Simulation summary

Ca2FeN2 (C2/m) | DFT-r2SCAN | field gradient Vzz (Fe) -10.7 ×10²¹ V/m² | field gradient's asymmetry (Fe) 0.96